Formula  Space group  System  Theory  Remark  Isotropic ²⁹Si hyperfine coupling a [MHz]  Axial ²⁹Si hyperfine coupling b (A∥ = a + 2b) [MHz]
diamond cubic Si  Fd-3m  Au on Si's site next to N on Si's site, charge 0, spin 1, about C3v symmetry, nucleus: Si with 4 Si at 2.36 Å, 5.9 Å from the atom with the most spin, mean of 3 alike  r²SCAN on HSE06 geometries  the ground state is unsure; the isotropic part lacks core polarization  -7.10  -1.42